Computed values

Task: estimate the PBEsol result for the band of the symmetric Si-C stretch of CH3 bonded to Si (one mode per cell) at the reacting site after the step SiMe3Cl → SiMe3* + Cl* on Si(100)-p(2×2) (clean, buckled dimers) (1.2 nm² surface cell) (remark: not checked against measurements; the product may have lower forms; rough, from few k-points).
Answer: in-plane infrared intensity I_x + I_y per cell 16 km/mol

Q: What does r2SCAN give for an O atom (bonded to 1 In, 1 Ga and 1 Zn; 3.35 Å from the defect) at interstitial H (charge +1; as a hydroxyl; nearest metals In at 2.6 Å, Ga at 2.6 Å, In at 3.0 Å, Ga at 3.0 Å and Zn at 3.5 Å) in InGaZnO₄ (amorphous, low density, 5.53 g/cm³) (remark: such values missed their lab check; a learned potential made the glass; includes a lasting rearrangement of the glass)?
A: The oxygen-17 quadrupolar coupling C_Q is 3.36 MHz and the quadrupolar asymmetry parameter η_Q is 0.86.

Task: estimate the r2SCAN+rVV10 result for SiMe3F adsorbed on α-cristobalite SiO2(101) with 2.4 OSiMe3 and 2.4 OH per nm² (adsorbed as the whole molecule, 0.61 per square nanometre) (remark: distant slab atoms move, so it may depend on the cell's size; one of several forms of this termination).
Answer: E_def,surf 0.15 eV, E_def(adsorbate) 0.02 eV, interaction term of the adsorption energy, with adsorbate and surface in their deformed geometries -0.61 eV and nonlocal correlation contribution to the adsorption energy (dispersion) -0.42 eV

Task: estimate the r2SCAN on r2SCAN+rVV10 geometries result for a Cl atom (bonded to Mo) of intact adsorbed MoO2Cl2 on monoclinic HfO₂(1̄11) hydroxylated to 2.3 bridged and 2.3 terminal OH groups/nm² (θ = 0.76 nm⁻²).
Answer: ground-state Bader charge of Cl -0.49 e, Bader charge on core-ionised Cl, counting the hole's positive charge 0.12 e and Bader electrons gained by the adsorbate upon core-hole creation (overestimates the charge transfer) 0.26

Task: estimate the harmonic transition-state theory on optB88-vdW//rev-vdW-DF2 result for the reaction MoCp(CO)* → Mo(Cp)* + CO* on Mo(111) (remark: the same calculation in rev-vdW-DF2 missed its lab check on barriers).
Answer: decadic logarithm of the forward rate coefficient in s⁻¹ at 200 °C 11.8, decadic logarithm of the forward rate coefficient in s⁻¹ at 300 °C 12.1, decadic logarithm of the forward rate coefficient in s⁻¹ at 400 °C 12.2 and lg(k_rev/s⁻¹) at 300 °C, site-normalised, unit coverages 7.2

Q: What does r2SCAN+rVV10 give for the reaction Ru(acac)2(CO)2 → Ru(acac)2(CO)* + CO* (Ru(acac)2(CO)2 = bis(acetylacetonato)dicarbonylruthenium) at a full inhibitor layer of aniline (bound by aniline → C6H6N* + ½ H2; 1.9 per nm²), less one molecule per cell, on bare Ru(0001) (1.57 nm² cell)?
A: The reacting Ru-C distance at the transition state (shorter of two) is 1.90 Å and the larger reactive Ru-C separation at the transition state is 2.47 Å.